At the DFT (PBE) level, Co₂MnPd [P4mm, tetragonal] (+2% uniaxial strain along [110]) shows a lattice constant a of 2.773 Å, a lattice constant c of 6.743 Å, a density of 8.942 g/cm³, a mean distance to the nearest neighbour of 2.495 Å, a shortest distance from Pd to its first shell of neighbours of 2.669 Å and a longest distance from Pd to its first shell of neighbours of 2.773 Å.
According to WC, B₂Co₂FeNi [Fmm2, orthorhombic] (-3% biaxial strain in the (100) plane, other dimensions held) has a density of states within about 0.2 eV of the Fermi level of 0.921 states/eV per atom, a spin polarisation near the Fermi level of -46.52 % and a largest spin moment on one atom of 1.780 μB.